## otavite (cadmium carbonate) [R-3c]
r2SCAN results
average second-order on-site IFC of Cd atoms: 136 N/m
average second-order on-site IFC of C atoms: 875 N/m
average second-order on-site IFC of O atoms: 389 N/m

## CaMgCoF6 [P-31c], at 300 K
r2SCAN+U results
phonon frequency at 50% of cumulative κ_lat (grain size 100 nm): 85 cm^-1
phonon frequency at 90% of cumulative κ_lat (grain size 100 nm): 237 cm^-1

## zinc-blende ZnS [F-43m]
r2SCAN results
maximum polar LO phonon wavenumber: 342 cm^-1
experimental value: zone-centre LO phonon = 352 cm⁻¹ (zincblende, 298 K)

## MoGe2 [Pnma], at 600 K
r2SCAN results
percentage ratio of third-order to harmonic forces under classical thermal sampling: 17
four-phonon scattering as a percentage of all scattering of heat-carrying phonons: 10
tunnelling contribution as a percentage of thermal conductivity: 4

## Y5MgAg4 [P4/mmm]
r2SCAN results
Drude plasma frequency in the a direction: 4.3 eV
c-axis plasma frequency: 3.8 eV

## In₃AsS₃ [Cm]
r2SCAN + SOC results
remark: The undoped crystal's own electrons and holes change the coefficient by 10 μV/K or more up to 10¹⁹ per cm³ at 900 K, and the second set's often at heavier doping and lower temperature too. Those values hang on the gap, and on giving electrons and holes the same relaxation time. r2SCAN usually makes a gap too narrow. HSE06 gives these bands a gap of 1.25 eV
σ/τ in the direction of maximum conductivity at zero doping and T = 600 K: 0.0052 ×10¹⁸ per Ω m s
σ/τ in the direction of maximum conductivity at zero doping and T = 900 K: 0.10 ×10¹⁸ per Ω m s
undoped electrical conductivity normalised by relaxation time τ (second principal axis, 600 K): 0.0032 ×10¹⁸ per Ω m s
undoped electrical conductivity normalised by relaxation time τ (second principal axis, 900 K): 0.064 ×10¹⁸ per Ω m s
undoped electrical conductivity over relaxation time along the third principal axis at 600 K: 0.0023 ×10¹⁸ per Ω m s
undoped electrical conductivity over relaxation time along the third principal axis at 900 K: 0.046 ×10¹⁸ per Ω m s

## Ba₃Zn₆Si₄TeO₂₀ [C2/m]
r2SCAN results
energy above the ground-state hull: 0.0 meV atom⁻¹
cohesive energy: 5.18 eV atom⁻¹
mass density: 5.03 g/cm^3
E_form (SOC): -2.448 eV atom⁻¹
experimental value: Ba3Zn6Si4TeO20 (monoclinic): density = 5.025 g/cm³ (X-ray)

## Ba₂TaMoN₅ [Cmc2₁], evaluated at temperature T = 300 K
r2SCAN results
phononic part of the thermal conductivity for heat flow along the crystallographic a axis: 5.7 W/m·K
b-direction phonon thermal conductivity k_ph: 1.5 W/m·K
κ_L,c: 2.0 W/m·K

## Al2O3 [C2/m], at 600 K
r2SCAN results
phonon frequency at 50% of cumulative κ_lat (grain size 100 nm): 150 cm^-1
phonon frequency at 90% of cumulative κ_lat (grain size 100 nm): 552 cm^-1

## MnGaTeO₆ [C2/c]
r2SCAN+U results
average second-order on-site IFC of Mn atoms: 230 N/m
average second-order on-site IFC of Ga atoms: 295 N/m
average second-order on-site IFC of Te atoms: 728 N/m
average second-order on-site IFC of O atoms: 240 N/m

## BaSi₇N₁₀ [Pc], CB electrons
r2SCAN + SOC results
Seebeck coefficient at 900 K and a carrier concentration of 1e+18 cm⁻³: -610 μV K⁻¹
Seebeck coefficient at 900 K and a carrier concentration of 1e+19 cm⁻³: -412 μV K⁻¹
Seebeck coefficient at 900 K and a carrier concentration of 1e+20 cm⁻³: -219 μV K⁻¹
Seebeck coefficient at 900 K and a carrier concentration of 1e+21 cm⁻³: -69 μV K⁻¹

## KBiP₂S₆ [P2₁], CB electrons
HSE06 + SOC results
Seebeck coefficient at room temperature and a carrier concentration of 1e+18 cm⁻³: -645 μV K⁻¹
Seebeck coefficient at room temperature and a carrier concentration of 1e+19 cm⁻³: -447 μV K⁻¹
Seebeck coefficient at room temperature and a carrier concentration of 1e+20 cm⁻³: -250 μV K⁻¹
Seebeck coefficient at room temperature and a carrier concentration of 1e+21 cm⁻³: -61 μV K⁻¹

## α-zinc diphosphide
r2SCAN results
rate of change of band-gap energy with temperature at room temperature: -0.34 meV/K
zero-point renormalization of the band gap: -79 meV
ΔE_g at room temperature relative to the static-lattice gap: -142 meV
change in band gap from 0 to 300 K: -63 meV
average high-frequency dielectric constant ε_∞: 9.00

## Pb₆Se₅ [C2/m]
r2SCAN + SOC results
remark: The undoped crystal's own electrons and holes change the coefficient by 10 μV/K or more up to 10²⁰ per cm³ at 300 K, up to 10²¹ at 600 K and up to 10²¹ at 900 K, and the second set's often at heavier doping and lower temperature too. Those values, of which some even have their sign reversed, hang on the overlap, and on giving electrons and holes the same relaxation time. r2SCAN can close a real gap. HSE06 gives these bands no gap
intrinsic thermopower along the third most conductive direction at room temperature: -68 μV K⁻¹
intrinsic thermopower along the third most conductive direction at 600 K: -92 μV K⁻¹
intrinsic thermopower along the third most conductive direction at 900 K: -93 μV K⁻¹

## Chevrel-phase SrMo₆S₈
r2SCAN results
remark: without LO-TO splitting
highest optical phonon frequency at Γ: 440 cm^-1

## BaAsS3 [P21/c], at 300 K
r2SCAN+rVV10 results
κ_L: 1.3 W/m·K
k_L (no isotope scattering): 1.3 W/m·K
lattice thermal conductivity of a polycrystal with 100 nm grains: 0.89 W/m·K
lattice heat diffusivity: 0.95 mm²/s
isochoric volumetric heat capacity: 1.39 MJ/(m³ K)
specific-heat-weighted anharmonic phonon linewidth in percent of frequency: 2.7